{"compound": "initially bare InP(110), after adsorbing 12.2 H per nm²", "system": "1.47 nm² cell", "method": "r2SCAN+rVV10", "remark": "a rebuilt layer, which a real surface needn't reach; from a provisional projection", "average ICOHP per intact In–P backbond prior to modification, for raised surface In coordinated to 2 added H [eV]": -5.07, "ICOHP_avg of retained In–P back bonds following the modification step (lifted surface In coordinated by 2 introduced H) [eV]": -3.74}